Compound  System  Functional  Remark  Result
Co5 cluster adsorbed on clean TaC(100)  most favorable adsorption geometry found, cluster unreacted with the surface  r²SCAN+rVV10  this method missed its lab check; a larger cell may hold a lower, longer shape; the reference is hcp Co, though this method puts fcc lower  energy per atom relative to the bulk metal 0.92 eV
a 4-atom W cluster on β-Si3N4(10-10) with 4.5 NH2 and 4.5 NH per nm²  lowest form found, unreacted with the surface  r²SCAN+rVV10  this method missed its lab check; rests on an intact structure that is metastable against reacting with the surface  energy per atom relative to the bulk metal 3.98 eV; E_b = (E_slab + n E_atom − E_cluster/slab)/n 4.37 eV; dissociation energy into adsorbed 2-atom and 2-atom clusters 5.34 eV
adsorbed rhenium cluster of 4 atoms on single-layer WSe₂  most favorable adsorption geometry found, cluster unreacted with the surface  r²SCAN+rVV10  this method missed its lab check  energy per atom relative to the bulk metal 4.23 eV; E_b = (E_slab + n E_atom − E_cluster/slab)/n 3.73 eV
a 6-atom W cluster on Si(111), with one CH3 on each top Si atom  lowest form found, unreacted with the surface  PBEsol  the same calculation in r2SCAN+rVV10 missed its lab check  energy per atom relative to the bulk metal 3.73 eV; E_b = (E_slab + n E_atom − E_cluster/slab)/n 5.42 eV
a 6-atom Ru cluster on a free monolayer of MoS2, with one top S in 16 missing  lowest form found, unreacted with the surface  r²SCAN+rVV10  this method missed its lab check  energy per atom relative to the bulk metal 2.09 eV; E_b = (E_slab + n E_atom − E_cluster/slab)/n 4.58 eV
Mo_3 cluster on hydroxylated α-Al₂O₃(0001) with 15.3 bridging OH groups per nm²  most favorable adsorption geometry found, cluster unreacted with the surface  PBEsol  the same calculation in r2SCAN+rVV10 missed its lab check  energy per atom relative to the bulk metal 3.93 eV; E_b = (E_slab + n E_atom − E_cluster/slab)/n 3.19 eV
adsorbed tantalum cluster of 4 atoms on the clean Ti-terminated TiN(111) surface  most favorable adsorption geometry found, cluster unreacted with the surface  RPBE  the same calculation in r2SCAN+rVV10 missed its lab check; the slab's magnetism may be an artefact  energy per atom relative to the bulk metal 0.97 eV; E_b = (E_slab + n E_atom − E_cluster/slab)/n 6.51 eV; dissociation energy into adsorbed 2-atom and 2-atom clusters 1.34 eV
4-atom cobalt cluster supported on monolayer PtSe₂ in the 1T phase  most favorable adsorption geometry found, cluster unreacted with the surface  r²SCAN+rVV10  this method missed its lab check; rests on an intact structure that is metastable against reacting with the surface; the heaped form may be barely stable, or a saddle; the reference is hcp Co, though this method puts fcc lower  energy per atom relative to the bulk metal 2.06 eV
Pd_6 cluster on the clean m-HfO₂(1̄11) surface  most favorable adsorption geometry found, cluster unreacted with the surface  r²SCAN+rVV10  this method missed its lab check; rests on an intact structure that is metastable against reacting with the surface; this method wrongly makes the bulk metal magnetic  energy per atom relative to the bulk metal 1.33 eV
3-atom Ta cluster supported on α-cristobalite SiO₂(101) with a single-silanol density of 4.9 nm⁻²  most favorable adsorption geometry found, cluster unreacted with the surface  PBEsol  the same calculation in r2SCAN+rVV10 missed its lab check; may include a change of the surface itself; a much lower form may have been missed; rests on an intact structure that is metastable against reacting with the surface; a cluster reacted with the surface in this method; the heaped form may be barely stable, or a saddle  energy per atom relative to the bulk metal 4.19 eV; E_b = (E_slab + n E_atom − E_cluster/slab)/n 4.74 eV
Co_6 supported on the 0.25 ML (2×2) phase of hcp-bound O on Ru(0001)  most favorable adsorption geometry found, cluster unreacted with the surface  r²SCAN+rVV10  this method missed its lab check; a much lower form may have been missed; a larger cell may hold a lower, longer shape; rests on an intact structure that is metastable against reacting with the surface; the slab's magnetism may be an artefact; the reference is hcp Co, though this method puts fcc lower  energy per atom relative to the bulk metal 0.89 eV
Co2 cluster on Ag(111)  most favorable adsorption geometry found, cluster unreacted with the surface  r²SCAN+rVV10  this method missed its lab check; the reference is hcp Co, though this method puts fcc lower  energy per atom relative to the bulk metal 2.07 eV
3-atom Rh cluster on bare C54-TiSi2(001)  putative ground state, reactive adsorption included  r²SCAN+rVV10  this method missed its lab check; it reacts with the surface, and a lower structure may well be missing; the thin slab distorts; the surface is metastable, as it has a lower form  energy per atom relative to the bulk metal -0.77 eV; E_b = (E_slab + n E_atom − E_cluster/slab)/n 6.56 eV
a 3-atom Co cluster on bare TiC(100)  lowest form found, unreacted with the surface  r²SCAN+rVV10  this method missed its lab check; the reference is hcp Co, though this method puts fcc lower  energy per atom relative to the bulk metal 1.24 eV
adsorbed molybdenum cluster of 6 atoms on single-layer MoTe₂  most favorable adsorption geometry found, cluster unreacted with the surface  PBEsol  the same calculation in r2SCAN+rVV10 missed its lab check; rests on an intact structure that is metastable against reacting with the surface  energy per atom relative to the bulk metal 2.64 eV; E_b = (E_slab + n E_atom − E_cluster/slab)/n 4.48 eV; dissociation energy into adsorbed 4-atom and 2-atom clusters 4.94 eV; dissociation energy into adsorbed 3-atom and 3-atom clusters 5.57 eV
a 4-atom Pd cluster on Co(0001)  lowest form found, unreacted with the surface  r²SCAN+rVV10  this method missed its lab check; this method wrongly makes the bulk metal magnetic  energy per atom relative to the bulk metal 0.26 eV